DFT results

an O vacancy–F complex near the amorphous Al2O3/bixbyite In2O3(001) interface (depth in a-Al2O3 = 5.2 Å, relative to interface 1) was studied in hybrid DFT (HSE06) (remark: one site in one model; a nearby site is lower; a lower state of another sort isn't counted; a lower structure may be missing; the defect moves or rebonds away from this site; includes a wider rearrangement of the stack; not checked against measurements), where its binding energy (positive if bound) relative to interstitial F 5.2 Å into the amorphous Al2O3 (Fermi level at the VBM of bixbyite In2O3) equals 3.95 eV.